Task: estimate the r²SCAN+rVV10 result for the band of the Si-O stretch of OH bonded to Si (mixed with the motion of the slab's own bonds; the lower in wavenumber of 2 such; 2 modes per cell) at the reacting site before the step O-HfCl3* + O → O-HfOCl2* + Cl (earlier: HfCl4 binds at O-H and loses Cl as HCl) on Q³ α-cristobalite SiO$_{2}$(101) surface (4.9 SiOH nm⁻²) (1.6 nm² per periodic cell) (remark: such values missed their lab check in r2SCAN+rVV10).
Answer: intensity-weighted average harmonic wavenumber 917 1/cm and harmonic frequency of the deuterated isotopologue (D replacing H) 918 1/cm

Task: estimate the r²SCAN+rVV10 result for the band of the Si-H stretch of SiH bonded to Ge and two Si (one mode per cell) at the reacting site after the step SiH2Cl2(g) → SiH2Cl* + Cl* (at two bonded surface atoms (bare Si and bare Ge)) on otherwise hydrogen-terminated Si(110) surface (1.3 nm² per periodic cell) (remark: the product may have lower forms).
Answer: harmonic vibrational frequency 2152 1/cm, ν$_{anh}$ (Morse estimate) 2073 1/cm and harmonic frequency of the deuterated isotopologue (D replacing H) 1548 1/cm